{"compound": "V_Si + H near the interface of an amorphous SiO2 film on amorphous InGaZnO4", "system": "in the amorphous SiO2, 1.8 Å away from interface 1", "method": "HISS", "remark": "one site in one model; includes a wider rearrangement of the stack; the passivant doesn't stay bonded at the defect; its depth differs with its charge; not checked against measurements", "Eb(H) at EF = EV of a-InGaZnO4 (vs. free H atom, Eb > 0 means bound) [eV]": 5.37}